crystal & symmetry & case & method & remark & result \\
\hline
Ir3Co5Ni2 & P3m1 & Au substituting for Ir (next to 9 Ir and 3 Ni), 16.7% Au & DFT-PBEsol & - & unit-cell parameter a 2.604 Å; length of lattice vector c 20.41 Å; mean dopant–neighbour distance over the 12 closest atoms 2.728 Å; volumetric strain based on volume per atom 1.259 % \\
Rb$_2$ZrCl$_2$I$_4$ & C2/m, #12 & - & DFT-HSE06 & - & unit-cell parameter a 13.21 Å; b-axis lattice constant 8.273 Å; length of lattice vector c 6.750 Å \\
NbAgIn$_2$ & P4/mmm, #123 & - & DFT-r2SCAN & - & unit-cell parameter a 4.373 Å; length of lattice vector c 4.046 Å \\
CdIrRhAl & F$\bar{4}$3m, #216 & - & DFT-r2SCAN & - & unit-cell parameter a 6.211 Å; theoretical density 12.04 g cm⁻³; mean nearest-neighbour (NN) spacing 2.690 Å; mean Cd–neighbor distance (8 nearest neighbors) 2.690 Å \\
Pb3SnO6 & R-3 & As substituting for Sn, 1 in 4 & DFT-r2SCAN & - & unit-cell parameter a 5.929 Å; length of lattice vector c 14.07 Å; mean dopant–neighbour distance over the 6 closest atoms 1.888 Å; volumetric strain based on volume per atom -0.928 % \\
MgCdZnTe$_3$ & Imm2, #44 & - & DFT-HSE06 & - & unit-cell parameter a 4.506 Å; b-axis lattice constant 4.513 Å; length of lattice vector c 19.26 Å; theoretical density 4.959 g cm⁻³; mean nearest-neighbour (NN) spacing 2.744 Å; minimum nearest-neighbour distance 2.689 Å \\
CrPdAs & Pnma, #62 & - & DFT-r2SCAN & - & unit-cell parameter a 6.451 Å; b-axis lattice constant 3.783 Å; length of lattice vector c 7.636 Å; theoretical density 8.316 g cm⁻³; mean nearest-neighbour (NN) spacing 2.490 Å; minimum nearest-neighbour distance 2.432 Å \\
Ti3MoCo2Si3 & Amm2 & Mn substituting for Ti (site 2 of 2), 1 in 12 & DFT-r2SCAN & - & unit-cell parameter a 3.455 Å; b-axis lattice constant 10.74 Å; length of lattice vector c 6.519 Å; mean dopant–neighbour distance over the 11 closest atoms 2.721 Å; volumetric strain based on volume per atom -0.336 % \\
Fe$_2$NiAl$_3$ & P4/mmm, #123 & Sn incorporated on the Al sublattice (SnAl) (next to 6 Al, 4 Fe and 4 Ni), on 1 of 12 sublattice sites & DFT-PBEsol & - & unit-cell parameter a 2.887 Å; length of lattice vector c 8.500 Å; mean dopant–neighbour distance over the 14 closest atoms 2.690 Å; volumetric strain based on volume per atom 2.405 % \\
Ga2AlPSb2 & P1 & Sn substituting for P (next to 3 Al and 1 Ga), 1 in 6 & DFT-r2SCAN & - & unit-cell parameter a 4.208 Å; b-axis lattice constant 8.430 Å; length of lattice vector c 9.413 Å; mean dopant–neighbour distance over the 4 closest atoms 2.657 Å; volumetric strain based on volume per atom 1.984 % \\
La$_6$Rh$_2$CoPt & R3, #146 & - & DFT-r2SCAN & - & unit-cell parameter a 7.158 Å; length of lattice vector c 19.77 Å \\
NiAs-type PtSn & P6$_3$/mmc, #194 & Zn incorporated on the Sn sublattice (ZnSn), on 1 of 24 sublattice sites & DFT-r2SCAN & - & unit-cell parameter a 4.130 Å; length of lattice vector c 5.462 Å; mean dopant–neighbour distance over the 6 closest atoms 2.699 Å; volumetric strain based on volume per atom -0.662 % \\
HfSe3 & P21/m & Zr substituting for Hf, 1 in 8 & rVV10 & - & unit-cell parameter a 5.478 Å; b-axis lattice constant 3.778 Å; length of lattice vector c 9.533 Å; mean dopant–neighbour distance over the 8 closest atoms 2.816 Å; volumetric strain based on volume per atom 0.298 % \\
Ba2Au3Zn4Ge & P-4m2 & - & DFT-r2SCAN & - & unit-cell parameter a 4.610 Å; length of lattice vector c 10.56 Å \\
LiSb$_3$O$_8$ & P2$_1$/c, #14 & Cl incorporated on the O sublattice (ClO) (site 3 of 4), dopant: Cl, 6.25% & DFT-r2SCAN & - & unit-cell parameter a 5.723 Å; b-axis lattice constant 4.826 Å; length of lattice vector c 10.63 Å; mean dopant–neighbour distance over the 3 closest atoms 2.407 Å; volumetric strain based on volume per atom 7.478 % \\
Hf$_2$NiAl$_3$ & R$\bar{3}$m, #166 & - & DFT-r2SCAN & - & unit-cell parameter a 5.208 Å; length of lattice vector c 12.29 Å \\
Ba$_2$PdZn$_4$Ge$_3$ & C222, #21 & Al incorporated on the Zn sublattice (AlZn) (site 3 of 3), on 1 of 12 sublattice sites & DFT-r2SCAN & - & unit-cell parameter a 6.387 Å; b-axis lattice constant 6.395 Å; length of lattice vector c 10.46 Å; mean dopant–neighbour distance over the 5 closest atoms 2.572 Å; volumetric strain based on volume per atom 0.413 % \\
BaSr2Ga2Al3 & P63/mmc & Hg substituting for Ga, 1 in 8 & DFT-r2SCAN & - & unit-cell parameter a 5.806 Å; length of lattice vector c 14.45 Å; mean dopant–neighbour distance over the 3 closest atoms 2.807 Å; volumetric strain based on volume per atom 0.714 % \\
ScTeS & Cmcm, #63 & Cl incorporated on the Te sublattice (ClTe), on 1 of 12 sublattice sites & DFT-r2SCAN & - & unit-cell parameter a 3.947 Å; b-axis lattice constant 14.82 Å; length of lattice vector c 5.252 Å; mean dopant–neighbour distance over the 4 closest atoms 2.885 Å; volumetric strain based on volume per atom 0.590 % \\
LaAg$_5$F$_8$ & I$\bar{4}$m2, #119 & - & DFT-r2SCAN & - & unit-cell parameter a 7.571 Å; length of lattice vector c 7.461 Å \\
Sc$_2$Hf$_2$Ir$_3$ & C2/m, #12 & - & DFT-r2SCAN & doubtful: a label or description may not fit the structure that was computed & unit-cell parameter a 7.848 Å \\
ScPdNi4 & F-43m & Y substituting for Sc, 1 in 4 & DFT-r2SCAN & - & unit-cell parameter a 6.746 Å; mean dopant–neighbour distance over the 16 closest atoms 2.862 Å; volumetric strain based on volume per atom 1.803 % \\
CuAl2-type iron distannide & - & Ir incorporated on the Fe sublattice (IrFe), on 1 of 8 sublattice sites & DFT-r2SCAN & not the ground state & unit-cell parameter a 6.627 Å; length of lattice vector c 5.337 Å; mean dopant–neighbour distance over the 10 closest atoms 2.818 Å; volumetric strain based on volume per atom 1.080 % \\
Sc3InC & R-3m & Al substituting for In, 1 in 7 & DFT-r2SCAN & - & unit-cell parameter a 6.416 Å; length of lattice vector c 7.859 Å; mean dopant–neighbour distance over the 12 closest atoms 3.192 Å; volumetric strain based on volume per atom -0.376 % \\